Computed values

rMS-RPBEl run on CaAu2AgAl2 [P-3m1], (11-20) surface, 6.6 Å film finished: density of electronic states g(E) within roughly 0.2 eV on either side of the Fermi level = 0.466 states/eV per atom
r2SCAN+D3(BJ)-ATM+SOC run on tetragonal TaTi4N4(100) [I4/m, #87], slab thickness = 13.3 Å finished: density of electronic states g(E) within roughly 0.2 eV on either side of the Fermi level = 0.461 states/eV per atom
HISS run on Hf2NiSi2 [P4/mbm] finished: density of electronic states g(E) within roughly 0.2 eV on either side of the Fermi level = 0.258 states/eV per atom
HSEsol run on monoclinic Cu6Pt2Mn(100) [C2/m, #12], slab thickness = 10.5 Å (remark: not the ground state) finished: density of electronic states g(E) within roughly 0.2 eV on either side of the Fermi level = 0.271 states/eV per atom, DOS spin polarization near EF = -3.16 %, largest local magnetic moment (spin contribution) = 4.231 Bohr magnetons
HSE06 run on Pd2YSi2, (100) thin film, thickness: approx. 8 Å (remark: doubtful) finished: density of electronic states g(E) within roughly 0.2 eV on either side of the Fermi level = 0.443 states/eV per atom
HSE06 run on tetragonal La2SbO2(101) [I4/mmm, #139], slab thickness = 11.5 Å finished: density of electronic states g(E) within roughly 0.2 eV on either side of the Fermi level = 0.083 states/eV per atom
optPBE-vdW run on monoclinic VTe3 [P2_1/m, #11], 2D sheet, thickness 1 layer finished: density of electronic states g(E) within roughly 0.2 eV on either side of the Fermi level = 0.641 states/eV per atom, DOS spin polarization near EF = 35.59 %, largest local magnetic moment (spin contribution) = 0.829 Bohr magnetons
HSE06 run on orthorhombic Al2NiLu(110) [Cmcm, #63], slab thickness = 11.1 Å finished: density of electronic states g(E) within roughly 0.2 eV on either side of the Fermi level = 0.374 states/eV per atom